{"compound": "alpha-cristobalite SiO2 (101) surface, single silanol coverage 4.9 /nm²", "system": "reaction O-Hf(OEt)3* → O-HfH(OEt)2* + MeCH=O (β-hydride elimination; following O-H* + Hf(OEt)4 → O-Hf(OEt)3* + EtOH; the grafted Hf is bonded to one O and one OH of the surface), A = 1.63 nm² per surface cell", "method": "transition-state theory on rev-vdW-DF2//r²SCAN+rVV10", "remark": "not checked against measurements; the products lie above the transition state; the saddle may be that of another motion", "log10 of the rate constant of crossing the barrier in s⁻¹ (100 °C)": -11.7, "log10 of the rate constant of crossing the barrier in s⁻¹ (200 °C)": -6.6, "log10 of the rate constant of crossing the barrier in s⁻¹ (300 °C)": -3.2, "log10 of the rate constant of crossing the barrier in s⁻¹ (400 °C)": -0.8}
{"compound": "Si(100)-(2×1), with one Cl on each dimer atom", "system": "etch step (*Si)SiCl3 + Cl(g) → *Si• + SiCl4(g) (Cl• breaking the last Si-Si back bond; once the site has reacted with 2 Cl2; Ge in place of one of the site's Si neighbours), 1.18 nm² cell", "method": "transition-state theory on HSE06-D3(BJ)//r²SCAN+rVV10 with a CCSD(T) cluster correction", "remark": "this method missed its lab check on barriers; a lower path may exist; includes the strain of a crowded layer; semilocal DFT tends to lower or remove radicals' barriers", "log10 of the rate constant of crossing the barrier in s⁻¹ (from the adsorbed state, 25 °C)": 0.3, "log10 of the rate constant of crossing the barrier in s⁻¹ (from the adsorbed state, 250 °C)": 5.5}
{"compound": "Ge(110), with one H on each top Ge atom", "system": "etch step (*Ge)(*GeH)2GeH + HF(g) + H2O(g) → (*Ge)(*GeH)GeHF + *GeH2 + H2O(g) (HF breaking the Ge-Ge chain bond, with H2O as the proton's relay), 1.36 nm² cell", "method": "transition-state theory on HSE06-D3(BJ)//r²SCAN+rVV10", "remark": "r2SCAN+rVV10 missed its lab check on barriers; a lower path may exist", "log10 of the rate constant of crossing the barrier in s⁻¹ (from the adsorbed state, 25 °C)": -26.1, "log10 of the rate constant of crossing the barrier in s⁻¹ (from the adsorbed state, 250 °C)": -10.5, "log10 of the rate constant of crossing the barrier in s⁻¹ (from the adsorbed state, 600 °C)": -2.3}
{"compound": "hydroxylated monoclinic HfO2(-111) with 2.3×10¹⁴ cm⁻² terminal and 2.3×10¹⁴ cm⁻² bridging OH groups", "system": "reaction O-H* + HfCp2Me2 → O-Hf(C5H5)2Me* + CH4 (first ligand exchange), A = 1.31 nm² per surface cell", "method": "transition-state theory on rev-vdW-DF2//r²SCAN+rVV10", "remark": "r2SCAN+rVV10 missed its lab check on barriers", "log10 of the rate constant of crossing the barrier in s⁻¹ (from the adsorbed state, 100 °C)": 9.3, "log10 of the rate constant of crossing the barrier in s⁻¹ (from the adsorbed state, 200 °C)": 10.1, "log10 of the rate constant of crossing the barrier in s⁻¹ (from the adsorbed state, 300 °C)": 10.5, "log10 of the rate constant of crossing the barrier in s⁻¹ (from the adsorbed state, 400 °C)": 10.9}
{"compound": "GaN(10-10) with coadsorbed OH (one on each surface Ga) and H (one on each surface N)", "system": "etch step *Ga + *NH + HCl(g) + H2O(g) → *Ga-Cl + *NH-H + H2O(g) (HCl splitting its H-Cl bond over Ga and NH, with H2O as the proton's relay), simulation cell of 0.99 nm²", "method": "transition-state theory on rev-vdW-DF2//r²SCAN+rVV10", "remark": "not checked against measurements; the products lie above the transition state", "log10 of the rate constant of crossing the barrier in s⁻¹ (from the adsorbed state, 25 °C)": -16.2, "log10 of the rate constant of crossing the barrier in s⁻¹ (from the adsorbed state, 250 °C)": -4.6, "log10 of the rate constant of crossing the barrier in s⁻¹ (from the adsorbed state, 600 °C)": 1.5}
{"compound": "hydrogen-passivated (2×1) reconstruction of the silicon (001) surface, outside the reaction site", "system": "reaction SbH3(g) → SbH2* + H* (dissociative adsorption) at the two atoms of one dimer (bare Ge and bare Ge), A = 2.36 nm² per surface cell", "method": "transition-state theory on HSE06-D3(BJ)//r²SCAN+rVV10 with a ωB97M-V cluster correction", "remark": "r2SCAN+rVV10 missed its lab check on barriers", "log10 of the rate constant of crossing the barrier in s⁻¹ (from the adsorbed state, 800 °C)": 8.8, "log10 of the rate constant of crossing the barrier in s⁻¹ (from the adsorbed state, 1000 °C)": 9.3}
{"compound": "otherwise clean Si(001)-2×1", "system": "reaction H* + H* → H2(g) (recombinative desorption) at neighbouring atoms of two dimers in one row (Si-H and C-H), 2.36 nm² cell", "method": "transition-state theory on HSE06-D3(BJ)//r²SCAN+rVV10", "remark": "r2SCAN+rVV10 missed its lab check on barriers; a state with two lone dangling bonds may have a lower, spin-polarized form", "log10 of the rate constant of crossing the barrier in s⁻¹ (400 °C)": -6.7, "log10 of the rate constant of crossing the barrier in s⁻¹ (600 °C)": -2.1, "log10 of the rate constant of crossing the barrier in s⁻¹ (800 °C)": 0.9, "log10 of the rate constant of crossing the barrier in s⁻¹ (1000 °C)": 2.9}
{"compound": "otherwise clean AlN(10-10)", "system": "reaction H* + H* → H2(g) (recombinative desorption) at two top atoms that surface each other across a trough (Al-H and N-H), 1.23 nm² cell", "method": "transition-state theory on rev-vdW-DF2//r²SCAN+rVV10", "remark": "r2SCAN+rVV10 missed its lab check on barriers; the products lie above the transition state", "log10 of the rate constant of crossing the barrier in s⁻¹ (1100 °C)": 9.3, "log10 of the rate constant of crossing the barrier in s⁻¹ (1350 °C)": 9.9, "log10 of the rate constant of crossing the barrier in s⁻¹ (1600 °C)": 10.3}
{"compound": "bare Ru(0001)", "system": "reaction SiH2* → SiH* + H* (further dissociation; following SiH4 → SiH3* + H* and then SiH3* → SiH2* + H*; the grafted Si is bonded to three Ru of the surface), 1.01 nm² cell", "method": "transition-state theory on rev-vdW-DF2//r²SCAN+rVV10", "remark": "not checked against measurements; a ligand had already left the adsorbed group, unlike in the equation; the saddle may be that of another motion; the starting fragment isn't quite the equation's", "log10 of the rate constant of crossing the barrier in s⁻¹ (100 °C)": 6.8, "log10 of the rate constant of crossing the barrier in s⁻¹ (200 °C)": 8.1, "log10 of the rate constant of crossing the barrier in s⁻¹ (300 °C)": 9.0, "log10 of the rate constant of crossing the barrier in s⁻¹ (400 °C)": 9.6}
{"compound": "hydroxylated α-Al2O3(0001), with 15.3 bridging OH per nm²", "system": "reaction O-H* + TaCl5 → O-TaCl4* + HCl (first ligand exchange), 1.37 nm² cell", "method": "transition-state theory on RPBE//r²SCAN+rVV10", "remark": "r2SCAN+rVV10 missed its lab check on barriers; a lower path may exist", "log10 of the rate constant of crossing the barrier in s⁻¹ (from an intermediate, 100 °C)": 6.3, "log10 of the rate constant of crossing the barrier in s⁻¹ (from an intermediate, 200 °C)": 7.8, "log10 of the rate constant of crossing the barrier in s⁻¹ (from an intermediate, 300 °C)": 8.7}
{"compound": "β-Si3N4(0001) with 6.0 surface NH2 and 6.0 surface NH species per square nanometre", "system": "reaction N-BCl2* + NH3 + NH3 → N-BCl(NH2)* + NH3·HCl (co-reactant's ligand exchange; following N-H* + BCl3 → N-BCl2* + HCl; the grafted B is bonded to one NH of the surface), A = 1.50 nm² per surface cell", "method": "transition-state theory on HSE06-D3(BJ)//r²SCAN+rVV10", "remark": "r2SCAN+rVV10 missed its lab check on barriers; the products lie above the transition state", "log10 of the rate constant of crossing the barrier in s⁻¹ (from the adsorbed state, 100 °C)": 7.8, "log10 of the rate constant of crossing the barrier in s⁻¹ (from the adsorbed state, 200 °C)": 8.8, "log10 of the rate constant of crossing the barrier in s⁻¹ (from the adsorbed state, 300 °C)": 9.5, "log10 of the rate constant of crossing the barrier in s⁻¹ (from the adsorbed state, 400 °C)": 10.0}
{"compound": "otherwise clean Si0.75Ge0.25(001)-(2×1) strained to the Si lattice constant (−1.0%)", "system": "reaction H* + H* → H2(g) (recombinative desorption) at neighbouring atoms of two dimers in one row (Si-H and Ge-H), A = 2.36 nm² per surface cell", "method": "transition-state theory on RPBE//r²SCAN+rVV10", "remark": "r2SCAN+rVV10 missed its lab check on barriers; one random arrangement of the alloy", "log10 of the rate constant of crossing the barrier in s⁻¹ (400 °C)": 3.0, "log10 of the rate constant of crossing the barrier in s⁻¹ (600 °C)": 5.4, "log10 of the rate constant of crossing the barrier in s⁻¹ (800 °C)": 6.8, "log10 of the rate constant of crossing the barrier in s⁻¹ (1000 °C)": 7.9}